DFT results

r2SCAN predicts that AlZn2Ir2NiHf3 in #38 has a ρλ figure of merit along the worst transport axis of 29.2 ×10⁻¹⁶ Ω m². r2SCAN gives Ba5SrMg6 intermetallic in #71 a ρλ figure of merit along the worst transport axis of 24.9 ×10⁻¹⁶ Ω m².